formula	space group	case	method	ΔEc vs cubic SiC (HSE06) [eV]	HSE06 VBO for holes coming from cubic SiC [eV]	lowest carrier injection barrier from cubic-phase SiC calculated with HSE06 for the lowest-energy facet [eV]
rhombohedral LaSc(BO3)2(01-12) surface	R-3	against: SiC	band alignment (HSE06, as a correction to r2SCAN)	2.32	2.12	2.12